B on the C site neighboring N on the C site in 4H-carborundum (space group P63mc) (4H polytype, charge +1, spin 1/2, on the hexagonal site of C and the quasi-cubic site of C, about C1 symmetry, nucleus: C with 4 Si at 1.89 to 1.91 Å, 3.07 Å from the atom with the most spin) was studied in hybrid DFT (HSE06), where its isotropic ¹³C hyperfine coupling constant equals 15.9 MHz, its anisotropic ¹³C HFC A_aniso (A∥ = A_iso + 2A_aniso) equals 11.1 MHz, its site spin magnetisation (Voronoi-cell integration) equals 0.101 electrons, its net s-electron spin within the atom's projector augmented-wave sphere equals 0.004 electrons and its p contribution to the site's PAW-sphere spin magnetisation equals 0.061 electrons.